Calculated properties

GeSiO$_4$ (space group P1), 25% unlike-species pairs, P1 ordering; PBE (remark: doubtful: the cells may differ in a second way, such as a distortion that only some of them made, so their differences needn't come from the stated change); ΔE relative to the C2 ordered structure (75% unlike pairs) -18.35 meV per atom